DFT results

According to detailed balance with unit sticking on optB88-vdW//rev-vdW-DF2, CH3CH(CH3)NCHCHNC(CH2)CH3 adsorbed on Al/Co-terminated CoAl(110) (remark: the same calculation in rev-vdW-DF2 missed its lab check on binding energies) has a log10 k_des(200 °C) in s⁻¹ of -19.0, a log10 k_des(300 °C) in s⁻¹ of -12.0 and a log10 k_des(400 °C) in s⁻¹ of -7.1.